DFT results

With transition-state theory on rev-vdW-DF2//r2SCAN+rVV10, we obtain for the reaction O-H* + Hf(NMe2)4 → O-Hf(NMe2)3* + HNMe2 (Hf(NMe2)4 = tetrakis(dimethylamido)hafnium) at a full inhibitor layer of imidazole (bound by imidazole + OH* → C3H3N2* + H2O; 3.3 per nm²) on amorphous HfO2 with 6.7 OH per nm² (1.19 nm² cell, gas at 10 Pa) (remark: not checked against measurements; one patch of a glass that a learned potential made; with estimated vibrations) a log10 of the reaction probability per surface collision at 250 °C of -0.1.